DFT results

Task: estimate the r²SCAN result for a thin film exposing the (111) face of AlZr3 (thickness ≈ 8 Å, Tl substituted for the outermost Al).
Answer: DOS within ~0.2 eV of E_F 1.581 states/eV per atom

Q: What does GGA-PBEsol give for orthorhombic copper diselenide?
A: The DOS within ~0.2 eV of E_F is 0.483 states/eV per atom.